Calculated properties

ordered MgIn0.75Ga0.25 (110) (space group No. 123), 6.8 Å thick film
functional: HSE12
remark: doubtful: it includes the strain energy of another functional's geometry
surface energy γ: 0.7 J/m^2

strontium cadmium arsenide Sr2CdAs2 (space group No. 36), (100) surface, 8.8 Å thick film
functional: DFT (r2SCAN)
surface energy γ: 0.9 J/m^2

LaPt3Sb (space group I4mm), (100) surface, 8.3 Å film
functional: DFT-PBEsol
surface energy γ: 1.1 J/m^2

MgHf2S4 (space group C2/m), (001) surface, 11.0 Å film
functional: DFT (r2SCAN)
surface energy γ: 1.8 J/m^2

La-Pd-Cu-Sn compound LaPdCuSn2 (space group No. 11), (010) surface, 13.4 Å thick film
functional: PET-OMat-S (machine-learned potential)
surface energy γ: 0.9 J/m^2

yttrium tungsten oxide YWO4 (space group No. 65), (010) surface, 6.9 Å thick film
functional: DFT-PBEsol
surface energy γ: 0.6 J/m^2

Nb-Au compound Nb8Au (space group No. 139), (101) surface, 9.5 Å thick film
functional: r2SCAN+SOC
remark: doubtful: it includes the strain energy of another functional's geometry
surface energy γ: 2.5 J/m^2

Ir-Co compound Ir3Co (space group No. 187), (11-20) surface, 8.1 Å thick film
functional: DFT (r2SCAN)
remark: doubtful
surface energy γ: 2.9 J/m^2

silver aluminum fluoride Ag2AlF5 (space group No. 71), (010) surface, 14.0 Å thick film
functional: SOGGA
remark: doubtful: it includes the strain energy of another functional's geometry
surface energy γ: 0.5 J/m^2

Sc-Ag-Zn compound ScAgZn2 (space group No. 225), (110) surface, 4.5 Å thick film
functional: HSE12s
remark: doubtful: it includes the strain energy of another functional's geometry
surface energy γ: 1.0 J/m^2

Co-Pt-Cu compound Co4Pt5Cu (space group No. 123), (110) surface, 7.6 Å thick film
functional: PET-OMat-S (machine-learned potential)
surface energy γ: 2.1 J/m^2

ordered Cd0.5Hg0.5Se (010) (space group No. 8), 4.3 Å thick film
functional: HISS
remark: doubtful: it includes the strain energy of another functional's geometry
surface energy γ: 0.2 J/m^2

hafnium cobalt silicide HfCoSi (space group No. 129), (100) surface, 7.4 Å thick film
functional: hybrid DFT (HSE06)
remark: doubtful: it includes the strain energy of another functional's geometry
surface energy γ: 2.7 J/m^2

aluminum silicide Al12Si (space group No. 204), (001) surface, 7.6 Å thick film
functional: PET-OMat-S (machine-learned potential)
surface energy γ: 0.8 J/m^2

Sr-Cu-Al compound Sr3Cu4Al2 (space group No. 12), (110) surface, 16.0 Å thick film
functional: hybrid DFT (HSE06)
remark: doubtful: it includes the strain energy of another functional's geometry
surface energy γ: 0.9 J/m^2

ordered Mg0.5Zn0.5S (010) (space group No. 26), 20.3 Å thick film
functional: sX-LDA
remark: doubtful: it includes the strain energy of another functional's geometry
surface energy γ: 0.7 J/m^2

Sc-Zr-Co compound ScZr2Co (space group No. 62), (100) surface, 15.4 Å thick film
functional: BEEF-vdW
remark: doubtful: it includes the strain energy of another functional's geometry
surface energy γ: 1.8 J/m^2

Au-Ag compound AuAg (space group No. 51), (001) surface, 20.0 Å thick film
functional: DFT (r2SCAN)
surface energy γ: 0.9 J/m^2

La3Pt3Ge (space group P-1), (010) surface, 10.9 Å film
functional: DFT-PBEsol
surface energy γ: 0.9 J/m^2

bismuth gallium oxide BiGaO3 (space group No. 148), (11-20) surface, 7.8 Å thick film
functional: hybrid DFT (HSE06)
surface energy γ: 0.5 J/m^2

Ti-Ni-Al compound TiNi2Al (space group No. 225), (110) surface, 6.2 Å thick film
functional: DFT-PBEsol
surface energy γ: 2.0 J/m^2

Sc4Ag2CuAl (space group R-3m), (11-20) surface, 9.5 Å film
functional: HISS
remark: doubtful: it includes the strain energy of another functional's geometry
surface energy γ: 1.3 J/m^2

Pt-Au-Cu compound PtAu5Cu6 (space group No. 71), (001) surface, 11.8 Å thick film
functional: hybrid DFT (HSE06)
remark: doubtful: it includes the strain energy of another functional's geometry
surface energy γ: 1.2 J/m^2

gold silicide Au4Si (space group No. 20), (001) surface, 11.7 Å thick film
functional: r2SCAN+SOC
remark: doubtful: it includes the strain energy of another functional's geometry
surface energy γ: 0.9 J/m^2